Calculated properties

* zinc-blende BP (space group F-43m), interstitial Pd, with the pure elements as reservoirs: HSE06 (remark: a lower state may be missing; a hybrid suits this metal reservoir poorly; not checked against measurements) defect formation energy at mid-gap 5.35 eV, most stable charge state with the Fermi level at midgap 0.00 e, formation energy at the VBM for charge state +1 5.18 eV, formation energy at the VBM for charge state 0 5.35 eV
* reaction TiCp2* + H* → Ti(Cp)* + CpH* on Si/Ti-terminated Ti5Si3(0001): harmonic transition-state theory on RPBE//rev-vdW-DF2 (remark: the program warned about an electronic state; the saddle is only one stage's, and another may be higher; a much lower path may exist; DFT didn't follow the whole path) log10(k$_f$/s⁻¹) at 200 °C, per site at unit coverages -7.9, log10(k$_f$/s⁻¹) at 300 °C, per site at unit coverages -4.2, log10(k$_f$/s⁻¹) at 400 °C, per site at unit coverages -1.7, log10 k$_b$ (s⁻¹ per site, unit coverages) at 300 °C 1.6
* one excess H₂O, molecular or hydrolysed into two hydroxyls, in a-InGaO (In:Ga = 1:5), at a site beside a void where it rests at charge 0 as two hydroxyls, with O bonded to Ga at 1.97 Å, Ga at 2.12 Å, and O bonded to Ga at 1.93 Å, In at 2.17 Å, Fermi level at the conduction band minimum, against water vapour: HSE06 (remark: a learned potential made the glass; not checked against measurements, and a related check on crystals missed; without dispersion; one site in one model) formation energy of the defect in the 0 charge state -0.82 eV
* zinc-blende AlAs (space group F-43m), C on As's site next to interstitial H, charge -2, C2v symmetry: HSE06 at r2SCAN's lattice average distance between the defect H and its 2 neighbouring Al atoms in a supercell of 64 lattice sites sampled at a single k-point 1.802 Å, average distance between the defect C and its 4 neighbouring Al atoms in a supercell of 64 lattice sites sampled at a single k-point 2.002 Å
* gaseous ZnMeI, name: iodo(methyl)zinc: binary-encounter-Bethe (BEB) theory on G0W0 levels//ωB97X-D3(BJ) (remark: this method missed its lab check) total electron-impact ionization cross section at the peak 11.7 Å²
* hexagonal La$_2$O$_3$(0001) hydroxylated to 10.0 OH groups per nm², band of the bend of OH bonded to three La (mixed with the bend of OH bonded to two La; the 3rd highest in wavenumber of 3 such; 5 modes per cell) at the reacting site before the step O-H* + MoO2Cl2 → O-MoO2Cl* + HCl, 1.2 nm² cell: rev-vdW-DF2 (remark: such values missed their lab check in r2SCAN+rVV10; one of several forms of this termination; less sure, as it couples to atoms that were held) intensity-weighted band centre (harmonic) 526 cm^-1
* ZrSiO$_4$ (space group I4$_1$/amd, no. 141), Zr-site vacancy, net spin 0 μB at charge -2 and 1 μB at charge -3: DD-r2SCAN (remark: one charge is never the lowest (negative U)) ΔQ (-2/-3) 6.03 amu^½ Å, max. atomic displacement, -2/-3 0.86 Å
* C (space group Fd-3m, no. 227), substitutional Na, charge -1, spin 1, about C2v symmetry, nucleus: C with 4 C at 1.47 to 1.55 Å, 1.47 Å from the atom with the most spin, mean of 6 alike: PBEsol on HSE06 geometries (remark: not a gapped ground state in this method) A$_{iso}$(¹³C) -6.86 MHz, dipolar ¹³C hyperfine coupling constant T (A∥ = a$_{iso}$ + 2T) -0.59 MHz, N↑ − N↓ in the atom's Voronoi cell 0.004 electrons